Compound, System, Theory, Remark, avg. bond length (stretching bonds) [Å]
α-cristobalite SiO2(101) with 4.9 single silanols per nm², "band of the O-C stretch of CH bonded to two C and O (mixed with the Si-O stretch of OH bonded to Si; the lower in wavenumber of 2 such; one mode per cell) at the reacting site after the step O-SiMe3* + [AlMe2(OiPr)]2 → O-Al2Me3(OiPr)2* + SiMe4 (earlier: SiMe3(NMe2) binds at O-H and loses NMe2 as HNMe2), 1.6 nm² cell", DFT (PBEsol), the product may have lower forms, 1.448